compound & space group & system & functional & remark & magnetization M [μ_B/atom] \\
\hline
lithium yttrium ruthenium oxide LiY$_2$RuO$_6$ & C2/m & - & PBEsol+SOC & - & 0.30 \\
MnCu2TeO6 & R3 & +1.5% biaxial strain in the (0001) plane, other dimensions held & MS-PBEl & - & 0.40 \\
CaNiO2 & P4/mmm & - & r2SCAN-L & doubtful & 0.10 \\
Co4Ni & Immm & +0.8% biaxial strain in the (100) plane & DFT (PBEsol) & - & 1.41 \\